Simulation summary

r2SCAN predicts that As4 Cu4 Na7 (Pm) has a magnetic moment of 0.00 μB/atom.